Task: estimate the DFT-r2SCAN result for In2Cs3As3 (Cmme, No. 67).
Answer: enthalpy of formation -0.6 eV atom⁻¹

Q: What does DFT-r2SCAN give for Fe2ZnAl3 (Amm2) (no spin)?
A: The enthalpy of formation is -0.1 eV atom⁻¹.

Task: estimate the r²SCAN+rVV10 result for CdK2SiSe4 (Pca21, No. 29).
Answer: enthalpy of formation -1.0 eV atom⁻¹

Task: estimate the DFT-r2SCAN result for ReTb2C2 (Pnma, No. 62).
Answer: enthalpy of formation -0.6 eV atom⁻¹